CuAlSeS (Cc), (010) surface, terminated by Cu over AlSeS, from the bulk band edges by HSE06 → EA 3.49 eV
hafnium germanate (I4_1/a), (001) surface, terminated by 2 O over HfGe, from the bulk band edges by HSE06 → EA 2.64 eV
kermesite (Sb2OS2) (P-1), V on Sb's site, site 2i at 0.04 0.67 0.13 by HSE06 (remark: further charges may be stable) → (2+/0) charge transition level above the VBM 0.86 eV, (2+/0) charge transition level below the CBM 1.10 eV
TiTaC2 (R-3m), (10-14) surface, ending in TiTaC2 over TiTaC2 by r2SCAN → isotropic surface stress f (tensile positive) 4.2 N/m